Calculated properties

[optB88-vdW//rev-vdW-DF2] the reaction RhCp(CO)2* → RhCp(CO)* + CO* on Rh(111) precovered with 10.2 O per nm², 1.57 nm² cell (remark: the same calculation in rev-vdW-DF2 missed its lab check on clean surfaces' barriers): Ea from the adsorbed reactant = 0.28 eV, apparent activation energy relative to the gas-phase reactant = -2.05 eV, change in transition-state energy from the clean surface, with both energies relative to the gas = 1.08 eV